DFT (PBEsol) predicts that VSi2 (Fddd) (-1.5% biaxial strain in the (100) plane, other dimensions held) has a lowest optical phonon at the zone centre (negative if imaginary) of 204.0 cm⁻¹.